First-principles data

At the r2SCAN level, SrPuO4 (C2/m) shows a formation energy per atom of -2.95 eV atom⁻¹.
According to r²SCAN+U, CeYSc₂O₆ (Pmc2₁, no. 26) has a formation energy per atom of -3.92 eV atom⁻¹.
At the HSE06 level, barium carbodiimide (I4/mcm, no. 140) shows a formation energy per atom of -0.80 eV atom⁻¹. In the lab, BaCN2 (phase not stated) shows a formation enthalpy of -63.8 kcal/mol, or -0.692 eV/atom (298 K).
According to HSE06, LiMn₄GaSe₆ (P6₃, no. 173) has a formation energy per atom of -1.05 eV atom⁻¹.
At the r2SCAN level, Th(SO₄)(SeO₄) (I-4m2, no. 119) shows a formation energy per atom of -1.89 eV atom⁻¹.
At the r2SCAN level, Sr₂Ir₃Cu₇ (P6/mmm, no. 191) shows a formation energy per atom of -0.10 eV atom⁻¹.
At the PBE level, EuIn₂ (P-6m2, no. 187) shows a formation energy per atom of -0.48 eV atom⁻¹.
According to PBE, BaNi2(AsO4)2 (R-3) has a formation energy per atom of -1.43 eV atom⁻¹.
According to r²SCAN+rVV10, AgPb₂BiSe₄ (Cmmm, no. 65) has a formation energy per atom of -0.47 eV atom⁻¹.
At the r2SCAN level, CeRhPt₂ (P-3m1, no. 164) shows a formation energy per atom of -0.91 eV atom⁻¹.
According to r2SCAN, YRhB4 (Cmmm) has a formation energy per atom of -0.67 eV atom⁻¹.
At the r²SCAN+rVV10 level, RbAuBr3 (C2/m) shows a formation energy per atom of -0.96 eV atom⁻¹.
At the r²SCAN+rVV10 level, Na₂FeSe₂ (Ibam, no. 72) shows a formation energy per atom of -0.95 eV atom⁻¹.
According to r2SCAN, HgRu₂O₆ (P-31m, no. 162) has a formation energy per atom of -0.89 eV atom⁻¹.
According to r2SCAN, Mn₂FeSb₂ (P3m1, no. 156) has a formation energy per atom of -0.04 eV atom⁻¹.
According to r2SCAN, Ca₂DyPt₇P₃ (I-4m2, no. 119) has a formation energy per atom of -1.15 eV atom⁻¹.
At the HSE06 level, KY(SO4)2 (R32) shows a formation energy per atom of -2.17 eV atom⁻¹.
According to r2SCAN, NaLiTcO4 (Imma) has a formation energy per atom of -1.82 eV atom⁻¹.
According to r²SCAN+U, MnFe₂TcO₆ (R32, no. 155) has a formation energy per atom of -1.76 eV atom⁻¹.
According to r2SCAN, KGdAg₄ (F-43m, no. 216) has a formation energy per atom of 0.04 eV atom⁻¹.
At the r²SCAN+rVV10 level, CsVCl₆ (R-3m, no. 166) shows a formation energy per atom of -1.58 eV atom⁻¹.
At the r²SCAN+U level, YFe₂AsF₄ (C2, no. 5) shows a formation energy per atom of -2.54 eV atom⁻¹.
According to r2SCAN, LaInGaH (P-6m2, no. 187) has a formation energy per atom of -0.58 eV atom⁻¹.
At the r2SCAN level, Li₂ZnAl₂S₅ (Pna2₁, no. 33) shows a formation energy per atom of -1.35 eV atom⁻¹.